First-principles data

| compound | symmetry | case | lab value | method | calculated band gap [eV] |
|---|---|---|---|---|---|
| BiF3 | Cmcm | - | - | r²SCANh | 6.2 |
| RuCuP | F-43m | using the RuPdP cell parameters | - | DFT (r2SCAN) | 0.0 |
| NiCu | Pm-3m | on the lattice of PdCu | - | DFT (PBEsol) | 0.0 |
| Li2AgAuZrS4 | I222 | - | - | DFT (PBEsol) | 1.4 |
| YTi2N3 | I4/mmm | at 6 GPa | - | DFT (r2SCAN) | 0.0 |
| InSe | C2/m | (100)-plane biaxial strain: +0.75% | unstrained InSe (phase not stated): band gap = 1.26 eV | DSH | 2.0 |
| ordered Hf0.5Zr0.5S2 | P2/m | uniaxially strained by -3% along [010], zero transverse strain | - | TASK | 1.5 |
| ordered HgIn0.5Al0.5I2 | P1 | - | - | HISS | 1.8 |
| Be2Cd3STe4 | Imm2 | at 2 GPa | - | r²SCAN+SOC | 1.4 |
| CaPbTi2O6 | Pmm2 | - | - | DFT (r2SCAN) | 2.8 |
| RbNaAu2SeS | Amm2 | - | - | hybrid DFT (HSE06) | 2.4 |
| ZrMo2C2 | Immm | - | - | DFT (r2SCAN) | 0.0 |